Calculated properties

At the rev-vdW-DF2 level, MoO2Cl2 adsorbed on Si-terminated Mo3Si(110) precovered with 7.4 Cl per nm² (1.35 nm² cell) (remark: the layer rearranges into a higher form than its reference, and a lower one may exist) shows a d$_{min}$(Mo–Si), adsorbate Mo to surface Si of 2.38 Å, a nearest-neighbor distance from adsorbate Mo to surface Mo of 2.70 Å, a d$_{min}$(Cl–Mo), adsorbate Cl to surface Mo of 2.68 Å, a d$_{min}$(Cl–Si), adsorbate Cl to surface Si of 2.69 Å, a d$_{min}$(O–Si), adsorbate O to surface Si of 1.68 Å and a d$_{min}$(O–Mo), adsorbate O to surface Mo of 2.14 Å.